DFT results

* amorphous 2:2:1 indium-gallium-zinc oxide, H atom (neighbours In at 1.75 Å (which has 4 O); nearest O at 2.45 and 2.70 Å) at interstitial H (charge -1; as H on metal; nearest metals In at 1.7 Å, Ga at 2.5 Å, Ga at 2.6 Å, Zn at 3.2 Å and Ga at 3.3 Å): HSE06 on r²SCAN geometries (remark: such values missed their lab check, which had only other elements; a learned potential made the glass; usually not the lowest form at this charge; includes a lasting rearrangement of the glass) ²H NMR quadrupolar coupling parameter C_Q 0.061 MHz, quadrupolar asymmetry parameter η_Q 0.10
* non-crystalline InGaZnO4, H atom (of a hydroxyl; nearest O at 0.989 and 1.70 Å; its O has Zn at 1.99 Å (which has 5 O), Ga at 2.01 Å (5 O), Zn at 2.25 Å (4 O)) at interstitial H (charge +1; as a hydroxyl; nearest metals Ga at 2.5 Å, Zn at 2.5 Å, Zn at 2.7 Å, Ga at 2.7 Å and Ga at 2.8 Å): HSE06 on r²SCAN geometries (remark: such values missed their lab check, which had only other elements; a learned potential made the glass; includes a lasting rearrangement of the glass) ²H NMR quadrupolar coupling parameter C_Q 0.216 MHz, quadrupolar asymmetry parameter η_Q 0.04
* amorphous In-Ga-Zn oxide (In:Ga:Zn = 2:1:3), H atom (neighbours Zn at 1.61 Å (which has 3 O), Zn at 1.80 Å (4 O); nearest O at 2.76 and 2.91 Å) at an O vacancy holding one H (charge -1; as H on metal; the missing O was bonded to 1 In and 2 Zn; nearest metals Zn at 1.9 Å, Zn at 2.2 Å, In at 2.4 Å, In at 2.8 Å and Zn at 3.1 Å): r2SCAN (remark: such values missed their lab check, which had only other elements; a learned potential made the glass; it may ionize in a larger cell; metals trap two of the electrons, and in HSE06 such forms are almost never as stable as charge +1) ²H NMR quadrupolar coupling parameter C_Q 0.059 MHz, quadrupolar asymmetry parameter η_Q 0.45
* amorphous oxide of Ga and Zn in the atomic ratio 2:1, H atom (of a hydroxyl; nearest O at 1.005 and 1.63 Å; its O has Ga at 1.90 Å (which has 4 O), Zn at 1.99 Å (4 O), Zn at 2.19 Å (4 O)) at interstitial H (charge -1; as a hydroxyl; nearest metals Ga at 2.4 Å, Zn at 2.4 Å, Ga at 2.7 Å, Ga at 2.9 Å and Ga at 2.9 Å): r2SCAN (remark: such values missed their lab check, which had only other elements; a learned potential made the glass; metals trap two of the electrons, and in HSE06 such forms are almost never as stable as charge +1; includes a lasting rearrangement of the glass) ²H NMR quadrupolar coupling parameter C_Q 0.181 MHz, quadrupolar asymmetry parameter η_Q 0.04
* amorphous 3:1:2 indium-gallium-zinc oxide, H atom (neighbours Zn at 1.68 Å (which has 3 O), In at 1.83 Å (5 O); nearest O at 2.51 and 2.55 Å) at an O vacancy holding one H (charge -1; as H on metal; the missing O was bonded to 3 In and 1 Zn; nearest metals Zn at 1.7 Å, In at 2.1 Å, In at 2.4 Å, In at 2.5 Å and In at 3.5 Å): LAK on r²SCAN geometries (remark: such values missed their lab check, which had only other elements; a learned potential made the glass; it may ionize in a larger cell; metals trap two of the electrons, and in HSE06 such forms are almost never as stable as charge +1) ²H NMR quadrupolar coupling parameter C_Q 0.057 MHz, quadrupolar asymmetry parameter η_Q 0.59
* amorphous 4:1:1 indium-gallium-zinc oxide, H atom (neighbours In at 1.95 Å (which has 5 O), In at 1.96 Å (5 O); nearest O at 2.60 and 2.77 Å) at an O vacancy holding one H (charge +1; as H on metal; the missing O was bonded to 3 In and 1 Ga; nearest metals In at 2.2 Å, In at 2.3 Å, Zn at 2.8 Å, In at 2.8 Å and Ga at 3.3 Å): r2SCAN (remark: such values missed their lab check, which had only other elements; a learned potential made the glass) ²H NMR quadrupolar coupling parameter C_Q 0.033 MHz, quadrupolar asymmetry parameter η_Q 0.80
* amorphous 5:1:6 indium-gallium-zinc oxide, H atom (neighbours Ga at 1.57 Å (which has 3 O), Zn at 1.72 Å (3 O); nearest O at 2.48 and 2.59 Å) at an O vacancy holding one H (charge -1; as H on metal; the missing O was bonded to 1 In, 1 Ga and 1 Zn; nearest metals In at 1.7 Å, In at 2.0 Å, In at 2.3 Å, Zn at 2.3 Å and Zn at 3.7 Å): HSE06 on r²SCAN geometries (remark: such values missed their lab check, which had only other elements; a learned potential made the glass; the structure isn't a minimum in HSE06; metals trap two of the electrons, and in HSE06 such forms are almost never as stable as charge +1) ²H NMR quadrupolar coupling parameter C_Q 0.097 MHz, quadrupolar asymmetry parameter η_Q 0.15
* amorphous 4:2:3 indium-gallium-zinc oxide, H atom (of a hydroxyl; nearest O at 0.974 and 2.12 Å; its O has In at 2.14 Å (which has 5 O), In at 2.22 Å (6 O)) at interstitial H (charge -1; as a hydroxyl; nearest metals In at 2.6 Å, In at 2.7 Å, In at 3.0 Å, Zn at 3.0 Å and In at 3.2 Å): r2SCAN (remark: such values missed their lab check, which had only other elements; a learned potential made the glass; metals trap two of the electrons, and in HSE06 such forms are almost never as stable as charge +1) ²H NMR quadrupolar coupling parameter C_Q 0.274 MHz, quadrupolar asymmetry parameter η_Q 0.02